First-principles data

Mg2CdIn2SiO8 (Cm, #8) / rSCAN (remark: doubtful: it includes the strain energy of another functional's geometry) / formation energy referenced to the Cm phases of Cd3In2SiO8 and Mg3In2SiO8 7.877 meV/atom